Calculated properties

When MoO2Cl2 adsorbed on a full inhibitor layer of butyl(dimethylamino)dimethylsilane (bound by SiMe2(nBu)(NMe2) + H* → SiC6H15* + C2H7N; 2.7 per nm²) on non-crystalline Al$_{2}$O$_{3}$ with 7.2 surface OH groups per square nanometer (1.11 nm² supercell, gas pressure 10 Pa) is calculated with transition-state theory on r²SCAN+rVV10 (remark: not checked against measurements; one patch of a glass that a learned potential made; the slab has a lower form; with estimated vibrations), the log10(θ) at adsorption-desorption equilibrium for the intact molecule, 400 °C, reactions ignored is -9.8.

When MoO2Cl2 adsorbed on a full inhibitor layer of bis(dimethylamino)dimethylsilane (bound by SiMe2(NMe2)2 → SiC6H17N2* + ½ H2; 1.9 per nm²) on clean Ru(0001) surface (1.57 nm² supercell, gas pressure 10 Pa) is calculated with transition-state theory on optB88-vdW//r²SCAN+rVV10 (remark: not checked against measurements; it binds more strongly between the inhibitors; the adsorbed precursor is ionized, so this holds only at about one per cell; with estimated vibrations), the log10(θ) at adsorption-desorption equilibrium for the intact molecule, 400 °C, reactions ignored is -5.5.